According to DFT-PBEsol, the (112̄0) face of Ga₂AlSbAs₂ (space group P3m1) (8.2 Å thick film) has an electron affinity of 4.13 eV. According to DFT (LDA), the (100) surface of Cd2SSe (space group Pmn21) (4.2 Å film) has an electron affinity of 4.00 eV. According to optB86b-vdW, the (100) surface of ZrGeO4 (space group I-4m2) (7.7 Å film) has an electron affinity of 4.21 eV. At the HSE06+D4 level, the (100) surface of Mg3Zn2O5 (space group C2/m) (17.3 Å film) shows an electron affinity of 4.60 eV. According to DFT-HSE06, the (112̄0) face of Pb₄SnSe₄Te (space group R3m) (4.3 Å thick film) has an electron affinity of 3.14 eV. According to HSE06@PBE, the (110) surface of SnSSe (space group Imma) (10.6 Å film) has an electron affinity of 5.02 eV. According to optB88-vdW, an isolated sheet of ordered InSe₀.₅S₀.₅ (space group R3m) (1L) (remark: doubtful) has an electron affinity of 4.51 eV. According to revPBE, a (0001) thin film of Ga₁₃C₂ (~12 Å thick, outermost Ga replaced by Al) has an electron affinity of 3.13 eV. At the DFT-r2SCAN level, an isolated sheet of HfSSe (space group Cm) (2-layer slab) shows an electron affinity of 5.05 eV. According to r2SCAN+rVV10, Sb at a substitutional site (Sb_P) in a sheet of P (1/32 substitution) (remark: doubtful) has an electron affinity of 4.37 eV. At the DFT-HSE06 level, the (100) face of ordered Si₀.₅Ge₀.₅O₂ (space group P2₁) (13.2 Å thick film) shows an electron affinity of 5.11 eV. According to MS2, an isolated sheet of Ge₃H has an electron affinity of 3.91 eV. At the DFT-PBEsol level, the (110) surface of ZrSnS4 (space group Imma) (10.2 Å film) shows an electron affinity of 5.02 eV. At the LAK level, an isolated sheet of Bi₅SbTe₉ shows an electron affinity of 4.15 eV. According to DFT (LDA), the (112̄0) face of SiPb (space group P6₃mc) (8.8 Å thick film) has an electron affinity of 4.49 eV. According to DFT (LDA), a sheet of Pt2SSe3 (remark: doubtful) has an electron affinity of 4.84 eV.